crystal & space group & functional & result \\
\hline
monoclinic iron gallium chromium oxide (Fe2GaCrO6) & Cm & r2SCAN+U & spin-spiral stabilization energy relative to the most stable collinear configuration 5.8 meV per magnetic atom; twist rate of the spin spiral 296 ° per nm; real-space periodicity of the spiral magnetic order 12 angstrom; angle away from parallel or antiparallel alignment for the spiral's nearest rotating spins 90 ° \\
triclinic KNa2Tl5Co4W4O20 & P1 & r2SCAN+U & spin-spiral stabilization energy relative to the most stable collinear configuration 3.3 meV per magnetic atom; twist rate of the spin spiral 303 ° per nm; real-space periodicity of the spiral magnetic order 12 angstrom \\
trigonal Na8ZnMn2O3F8 & P3m1 & r2SCAN+U & spin-spiral stabilization energy relative to the most stable collinear configuration 12.0 meV per magnetic atom; twist rate of the spin spiral 738 ° per nm; real-space periodicity of the spiral magnetic order 5 angstrom; angle away from parallel or antiparallel alignment for the spiral's nearest rotating spins 60 ° \\
Lu3Cu2FeO7 & P3m1 & r2SCAN+U & spin-spiral stabilization energy relative to the most stable collinear configuration 10.3 meV per magnetic atom; twist rate of the spin spiral 703 ° per nm; real-space periodicity of the spiral magnetic order 5 angstrom; angle away from parallel or antiparallel alignment for the spiral's nearest rotating spins 60 ° \\
tetragonal Pd2MnGa intermetallic & I4/mmm & r2SCAN & spin-spiral stabilization energy relative to the most stable collinear configuration 4.8 meV per magnetic atom; twist rate of the spin spiral 205 ° per nm; real-space periodicity of the spiral magnetic order 18 angstrom; angle away from parallel or antiparallel alignment for the spiral's nearest rotating spins 73 ° \\
orthorhombic MnGeO4 & Pmma & r2SCAN & spin-spiral stabilization energy relative to the most stable collinear configuration 2.9 meV per magnetic atom; twist rate of the spin spiral 285 ° per nm; real-space periodicity of the spiral magnetic order 13 angstrom; angle away from parallel or antiparallel alignment for the spiral's nearest rotating spins 82 ° \\